Computed values

According to r2SCAN+U shifted to the HSE06 gap, Ni5(SeO3)4Cl2 (space group P-1, No. 2) has a refractive index n for 589 nm light polarised at 23° to the c axis of 1.90, a principal refractive index at 589 nm (35° from b) of 1.95 and a refractive index at 589 nm in a direction 49° from the a axis of 1.96.

At the r²SCAN level, HfZr2Fe (space group C2/m, No. 12) shows a bulk resistivity times mean free path along the axis where the product is largest of 51.9 ×10⁻¹⁶ Ω m².

According to HSE, Cs6Cd2O5 (space group Cm, No. 8) has a computed E_g^dir of 2.84 eV and a computed E_gap with SO coupling of 2.65 eV.

According to r²SCAN, CmBO3 (space group Pnma, No. 62) has an electron effective mass along b of 15 m_0, an electron effective mass along [001] of 20 m_0 and an electron effective mass along the a axis of 34 m_0.